Si(111) with a single hydrogen atom chemisorbed on each first-layer silicon atom, etch step (*Si)3Si• + HBr(g) → (*Si)3SiBr + H(g) (the dangling bond taking Br from HBr), simulation box with 1.15 nm² in-plane area / transition-state theory on HSE06-D3(BJ)//r²SCAN+rVV10 with a CCSD(T) cluster correction (remark: this method missed its lab check on barriers; semilocal DFT tends to lower or remove radicals' barriers) / log₁₀[r(1 Torr, 25 °C)/s⁻¹] for reaction from the gas phase (r per free site): -2.6 / log₁₀[r(1 Torr, 250 °C)/s⁻¹] for reaction from the gas phase (r per free site): 0.2 / log₁₀[r(1 Torr, 600 °C)/s⁻¹] for reaction from the gas phase (r per free site): 1.9 / log₁₀ of the surface reaction rate constant k (s⁻¹) from the adsorbed state at 25 °C: 4.9 / log₁₀ of the surface reaction rate constant k (s⁻¹) from the adsorbed state at 250 °C: 8.7
α-cristobalite SiO2(101) at a surface fluorine density of 4.9 nm⁻², etch step (*O)SiF3 + H(g) → *O• + SiHF3(g) (H• breaking the last Si-O back bond, from the Si side; once the site has reacted with 2 HF), periodic surface cell, 1.63 nm² in area / transition-state theory on HSE06-D3(BJ)//r²SCAN+rVV10 with a ωB97M-V cluster correction (remark: r2SCAN+rVV10 missed its lab check on barriers; semilocal DFT tends to lower or remove radicals' barriers) / log10 of the rate of passing over the activation barrier in s⁻¹ per available site, gas reactant at 1 Torr, 25 °C: -39.0 / log10 of the rate of passing over the activation barrier in s⁻¹ per available site, gas reactant at 1 Torr, 250 °C: -20.1 / log10 of the rate of passing over the activation barrier in s⁻¹ per available site, gas reactant at 1 Torr, 600 °C: -10.2
Ge(100)-2×1 with both atoms of every dimer capped by a single H, reaction Ge-H* + MoO2Cl2 → Ge-Cl* + MoHO2Cl (ligand's swap with surface hydrogen), slab model with a 1.28 nm² lateral cell / transition-state theory on HSE06-D3(BJ)//r²SCAN+rVV10 (remark: not checked against measurements; the products lie above the transition state) / log10 of the gas-surface reaction rate in s⁻¹ per free site at a reactant gas pressure of 1 Torr and 100 °C: -2.2 / log10 of the gas-surface reaction rate in s⁻¹ per free site at a reactant gas pressure of 1 Torr and 200 °C: -1.6 / log10 of the gas-surface reaction rate in s⁻¹ per free site at a reactant gas pressure of 1 Torr and 300 °C: -1.2 / log10 of the gas-surface reaction rate in s⁻¹ per free site at a reactant gas pressure of 1 Torr and 400 °C: -0.9 / log10 k (s⁻¹) for barrier crossing from the adsorbed state, 100 °C: 1.2 / log10 k (s⁻¹) for barrier crossing from the adsorbed state, 200 °C: 3.6
otherwise H-saturated Si(001)(2×1), reaction SiH2Cl2(g) → SiH2Cl* + Cl* (dissociative adsorption; SiH2Cl goes to the Si atom and Cl to the Ge atom) at neighbouring atoms of two dimers in one row (bare Si and bare Ge), slab model with a 2.36 nm² lateral cell / transition-state theory on RPBE//r²SCAN+rVV10 (remark: r2SCAN+rVV10 missed its lab check on barriers) / log10 of the gas-surface reaction rate in s⁻¹ per free site at a reactant gas pressure of 1 Torr and 400 °C: -1.9 / log10 of the gas-surface reaction rate in s⁻¹ per free site at a reactant gas pressure of 1 Torr and 600 °C: -1.1 / log10 of the gas-surface reaction rate in s⁻¹ per free site at a reactant gas pressure of 1 Torr and 800 °C: -0.6 / log10 of the gas-surface reaction rate in s⁻¹ per free site at a reactant gas pressure of 1 Torr and 1000 °C: -0.1
a-Si3N4 with coverages of 4.3 nm⁻² for F and 4.3 nm⁻² for NH, etch step (*N)SiF3 + COF2(g) → *N(COF) + SiF4(g) (COF2 breaking the last Si-N back bond; once the site has reacted with 2 HF), Si center with bond distances of 1.57, 1.58 and 1.58 Å to F and 1.67 Å to N before reaction, 1.67 Å bond cleaved, 1.16 nm² simulation cell / transition-state theory on rev-vdW-DF2//r²SCAN+rVV10 (remark: r2SCAN+rVV10 missed its lab check on barriers; its edge-sharing tetrahedra may be unusually reactive; one patch of a glass that a learned potential made; one site of one small amorphous model; the surface is metastable, as it has a lower form) / log₁₀[r(1 Torr, 25 °C)/s⁻¹] for reaction from the gas phase (r per free site): -27.0 / log₁₀[r(1 Torr, 250 °C)/s⁻¹] for reaction from the gas phase (r per free site): -15.5 / log₁₀[r(1 Torr, 600 °C)/s⁻¹] for reaction from the gas phase (r per free site): -9.1 / log₁₀ of the surface reaction rate constant k (s⁻¹) from the adsorbed state at 25 °C: -23.0 / log₁₀ of the surface reaction rate constant k (s⁻¹) from the adsorbed state at 250 °C: -8.9 / log₁₀ of the surface reaction rate constant k (s⁻¹) from the adsorbed state at 600 °C: -1.4